AK13 run on Nb2O5 [P-1], at 4 GPa finished: effective mass of electrons = 1.23 m0; vs measured: Nb2O5 (phase not stated) at ambient pressure: electron mass 3 m_e (density-of-states)
r2SCAN run on Hf6CN2 [P-31m], biaxial ε∥ = -1.5%, (10-10) plane finished: DOS within ~0.2 eV of EF = 0.770 states/eV per atom, ΔE vs. the undeformed cell = 9.230 meV per atom, ⟨σ∥⟩ (tension positive) = -6.425 GPa
r2SCAN+D3(BJ) run on HgTe [P3_221] finished: mass density = 8.721 g/cc, average nearest-neighbor distance = 2.723 Å, cell parameter a = 4.580 Å, unit-cell parameter c = 10.32 Å, mean bond length between the Te site and its 2 nearest neighbours = 2.723 Å; vs measured: HgTe (coloradoite, F-43m): density 8.07 g/cm³ (natural mineral, specific gravity)
PBEsol run on Ni12InSi3 [P4/mmm] finished: elastic stiffness c33 = 311.1 GPa, elastic stiffness c44 = 128.2 GPa, Poisson's ratio from the Hill-averaged bulk and shear moduli = 0.302, polycrystalline longitudinal sound velocity = 6.422 km s⁻¹, aggregate shear-wave velocity VS = 3.418 km s⁻¹, Debye temperature from elastic wave velocities = 513.0 K
r2SCAN run on LuSc3O6 [R-3] finished: effective mass of electrons = 1.36 m0
SevenNet-l3i5 (machine-learned potential) run on Sm6TaO12 [R-3] finished: G_VRH = 57.14 GPa, VRH-averaged elastic modulus E = 149.8 GPa, elastic stiffness c11 = 210.2 GPa, elastic stiffness c12 = 104.2 GPa, elastic stiffness c13 = 84.12 GPa, elastic stiffness c33 = 224.3 GPa
HSE06 run on La4Ni6Au2SiGe7 [I-42m] finished: average volume per atom = 17.7 Å³ per atom
PET-OMat-S (machine-learned potential) run on Ir7Ni [Fm-3m] finished: average volume per atom = 14.2 Å³ per atom
r2SCANh run on Ga2Al2P3Sb [Cm] finished: computed Eg = 1.50 eV
r2SCAN run on Hf5Zn2Al [I4/mmm] finished: DOS within ~0.2 eV of EF = 0.825 states/eV per atom, G_VRH = 50.71 GPa, VRH-averaged elastic modulus E = 132.4 GPa, elastic stiffness c11 = 169.8 GPa, elastic stiffness c12 = 77.38 GPa, elastic stiffness c13 = 98.01 GPa
PBEsol run on Ba2SrAl2SnS9 [P-3m1] finished: computed Eg = 0.00 eV
PBEsol run on RbFeO6I [P312], at 10 GPa finished: max. atomic spin moment ms = 1.675 μB
HSE06 run on Y2SnTe4 [Cm], at 0.5 GPa finished: cell parameter a = 15.78 Å, unit-cell edge length b = 4.370 Å, unit-cell parameter c = 7.900 Å, mass density = 5.541 g/cc, average nearest-neighbor distance = 3.025 Å, shortest center-to-vertex distance in the Y coordination polyhedron = 3.015 Å
r2SCAN run on HgZn7S7Se [P3m1] finished: mass density = 4.841 g/cc, average nearest-neighbor distance = 2.351 Å, cell parameter a = 3.858 Å, unit-cell parameter c = 25.59 Å, mean bond length between the Hg site and its 4 nearest neighbours = 2.587 Å
OFR2 run on Ruddlesden-Popper Ba2ZrO4 finished: optical absorption threshold at 10 per micron = 4.255 eV, R(589 nm) = 14.45 %, n(589 nm) = 2.227, imaginary refractive index (589 nm) = 0.000, n(193 nm) = 2.184, imaginary refractive index (193 nm) = 1.125
PBEsol run on CuAl3As2Te2 [P-4m2] finished: incompressibility = 65 GPa